With rev-vdW-DF2, we obtain for the zirconium sulfide ZrS3 (P21/m) a net magnetic moment of 0.00 μB/atom.

With r2SCAN, we obtain for Sr2NiRh2 (Cmce) (remark: the magnetic order is undecided) a net magnetic moment of 0.00 μB/atom.

With r²SCAN+rVV10, we obtain for VBO4 (I-4) a net magnetic moment of 0.00 μB/atom.

Calculations on skutterudite Sn3Co2Se3 with r2SCAN yield a net magnetic moment of 0.00 μB/atom.

With HSE06, we obtain for the palladium zirconium fluoride PdZrF6 (Fm-3m) (remark: the magnetic order is undecided) a net magnetic moment of 0.00 μB/atom.

Calculations on infinite-layer SrFeO2 (P4/mmm) with r2SCAN yield a net magnetic moment of 0.00 μB/atom.

Calculations on calcite-type GaBO3 (R-3c) with HSE06 yield a net magnetic moment of 0.00 μB/atom.

Calculations on Cs2CuMnCl6 (I4/mmm) with r²SCANh (remark: the magnetic order is undecided) yield a net magnetic moment of 0.40 μB/atom.

Calculations on the yttrium copper chromium oxide YCu3Cr4O12 (Im-3) with r2SCAN yield a net magnetic moment of 0.00 μB/atom.

Calculations on the titanium carbide Ti6C5 (C2/m) with r2SCAN yield a net magnetic moment of 0.00 μB/atom.

With r²SCAN+rVV10, we obtain for BaSrNI (R-3m) a net magnetic moment of 0.00 μB/atom.

Calculations on the Ac-Ir compound AcIr (Cmcm) with r2SCAN yield a net magnetic moment of 0.00 μB/atom.

Calculations on rutile SnO2 (P42/mnm) with r²SCAN+rVV10 yield a net magnetic moment of 0.00 μB/atom.

Calculations on the copper cadmium aluminum selenide CuCd2AlSe4 (Cm) with r2SCAN yield a net magnetic moment of 0.00 μB/atom.

With r²SCAN+U, we obtain for the indium vanadium oxide In2V2O7 (C2/m) (remark: the magnetic order is undecided) a net magnetic moment of 0.18 μB/atom.

With r²SCAN+rVV10, we obtain for Ge3Te4 (P-3m1) a net magnetic moment of 0.00 μB/atom.

With r2SCAN, we obtain for Sr2CaUO6 (P21/c) a net magnetic moment of 0.00 μB/atom.

Calculations on the Hf-W-Tc compound HfWTc2 (Fm-3m) with r2SCAN yield a net magnetic moment of 0.00 μB/atom.

Calculations on the Pd-Au compound PdAu3 (I4/mmm) with r2SCAN yield a net magnetic moment of 0.00 μB/atom.

With r2SCAN, we obtain for the magnesium mercury sulfide Mg4HgS5 (R3m) a net magnetic moment of 0.00 μB/atom.

Calculations on Ni(OH)2 (P-3m1) with r²SCAN+U+rVV10 yield a net magnetic moment of 0.00 μB/atom.

Calculations on Y2Ru (I4/mcm) with r2SCAN yield a net magnetic moment of 0.00 μB/atom.

With r2SCAN, we obtain for the rubidium mercury sulfide Rb4HgS3 (Cc) a net magnetic moment of 0.00 μB/atom.

Calculations on the rubidium strontium bromide RbSrBr3 (Cmcm) with r²SCAN+rVV10 yield a net magnetic moment of 0.00 μB/atom.